DFT results

formula	symmetry	case	functional	remark	result
wurtzite AlN	P63mc	Ge on Al's site, charge +1, no free-carrier scattering, 1e20 defects/cm³	PBEsol (partly with r²SCAN force constants) + T-matrix and Boltzmann transport	the same calculation in r2SCAN missed its lab check on dopants that give free carriers	average phonon-defect scattering rate at 2 THz due to the mass difference only 0.46 ns⁻¹; average phonon-defect scattering rate at 3 THz due to the mass difference only 3.2 ns⁻¹; average phonon-defect scattering rate at 4 THz due to the mass difference only 17 ns⁻¹; average phonon-defect scattering rate at 6 THz due to the mass difference only 150 ns⁻¹; average phonon-defect scattering rate at 8 THz due to the mass difference only 59 ns⁻¹; average phonon-defect scattering rate at 12 THz due to the mass difference only 50 ns⁻¹
diamond-cubic Ge	Fd-3m	Cd on Ge's site, charge -2, no free-carrier scattering, 1e20 defects/cm³	r²SCAN + T-matrix and Boltzmann transport	this method missed its lab check on dopants that give free carriers	average phonon-defect scattering rate at 0.5 THz due to the mass difference only 0.0034 ns⁻¹; average phonon-defect scattering rate at 1 THz due to the mass difference only 0.066 ns⁻¹; average phonon-defect scattering rate at 1.5 THz due to the mass difference only 0.56 ns⁻¹; average phonon-defect scattering rate at 2 THz due to the mass difference only 5.7 ns⁻¹; average phonon-defect scattering rate at 3 THz due to the mass difference only 6.5 ns⁻¹; average phonon-defect scattering rate at 4 THz due to the mass difference only 2.3 ns⁻¹
diamond (carbon)	-	Cu_C defect, neutral charge state, spin moment 3 μ_B, defect density 1×10²⁰ cm⁻³	HSE06 (partly with r²SCAN force constants) + T-matrix and Boltzmann transport	the same calculation in r2SCAN missed its lab check; leaves out scattering by the defect's spin or reorientation; from a small supercell, whose images affect the defect strongly	average phonon-defect scattering rate at 4 THz due to the mass difference only 0.96 ns⁻¹; average phonon-defect scattering rate at 6 THz due to the mass difference only 7.6 ns⁻¹; average phonon-defect scattering rate at 8 THz due to the mass difference only 54 ns⁻¹; average phonon-defect scattering rate at 12 THz due to the mass difference only 340 ns⁻¹; average phonon-defect scattering rate at 16 THz due to the mass difference only 85 ns⁻¹; average phonon-defect scattering rate at 24 THz due to the mass difference only 74 ns⁻¹
zinc-blende InP	F-43m	Sn on P's site, charge -1, no free-carrier scattering, 1e20 defects/cm³	PBEsol (partly with r²SCAN force constants) + T-matrix and Boltzmann transport	the same calculation in r2SCAN missed its lab check on dopants that give free carriers	average phonon-defect scattering rate at 0.5 THz due to the mass difference only 0.037 ns⁻¹; average phonon-defect scattering rate at 1 THz due to the mass difference only 1.1 ns⁻¹; average phonon-defect scattering rate at 1.5 THz due to the mass difference only 19 ns⁻¹; average phonon-defect scattering rate at 2 THz due to the mass difference only 11 ns⁻¹; average phonon-defect scattering rate at 3 THz due to the mass difference only 1.9 ns⁻¹